{"compound": "BaSrSc4O8", "space_group": "P-31m", "system": "on the lattice of BaSrAl4O8", "method": "HSE06", "calculated electronic band gap [eV]": 6.18}
{"compound": "SiPd2", "space_group": "I4/mmm", "method": "LDA+SOC", "calculated electronic band gap [eV]": 0.00, "expt.": "SiPd2 (P-62m): band gap = 0 eV (a metal, no gap)"}